{"formula": "SnBr2", "case": "sheet", "xc": "DFT (LDA)", "electron affinity (EA) [eV]": 4.37}
{"formula": "germanium monosulfide", "case": "nanosheet, in-plane εxx = εyy = +2.4%", "xc": "DFT (LDA)", "electron affinity (EA) [eV]": 3.79}
{"formula": "MoO3", "case": "sheet, +1% biaxial strain in its plane", "xc": "DFT-PBEsol", "electron affinity (EA) [eV]": 6.72}
{"formula": "WSSe", "case": "nanosheet", "xc": "PW91", "remark": "doubtful", "electron affinity (EA) [eV]": 3.45}
{"formula": "SnBiInTe4", "case": "nanosheet", "xc": "DFT-r2SCAN", "remark": "doubtful", "electron affinity (EA) [eV]": 4.51}
{"formula": "Na2H6SnSe6", "case": "nanosheet", "xc": "DFT-r2SCAN", "electron affinity (EA) [eV]": 3.28}
{"formula": "lead(II) oxide", "case": "nanosheet, in-plane εxx = εyy = +1%", "xc": "DFT-PBEsol", "electron affinity (EA) [eV]": 2.19}
{"formula": "GeBi2STe3", "case": "nanosheet, uniaxially strained in-plane by +4.5%, normal to a shortest lattice vector", "xc": "DFT-PBE", "remark": "doubtful", "electron affinity (EA) [eV]": 5.19}
{"formula": "ordered SnS0.5Se1.5", "case": "nanosheet", "xc": "PBE0@PBE", "electron affinity (EA) [eV]": 4.80}
{"formula": "InB2N3", "case": "nanosheet", "xc": "DFT-HSE06", "electron affinity (EA) [eV]": 1.55}
{"formula": "cobalt chloride", "case": "nanosheet", "xc": "DFT-PBE", "electron affinity (EA) [eV]": 5.89}
{"formula": "SnCdTe2", "case": "sheet", "xc": "DFT-r2SCAN", "remark": "doubtful", "electron affinity (EA) [eV]": 3.98}